Simulation summary

1. wurtzite GaN (P63mc), In on Ga's site next to interstitial H, charge +1, atom: N with 1 H at 1.03 Å, 3 Ga at 2.04 to 2.05 Å and 1 In at 2.23 Å, 1.0 Å from the defect: PBEsol ΔSCF on r²SCAN geometries (remark: such values missed their lab check) ΔBE(N 1s) vs. defect-free bulk 1.39 eV